Crystal	Space group	Method	B_0 [GPa]
cubic CaCeReH₆	F4̄3m	r2SCAN	73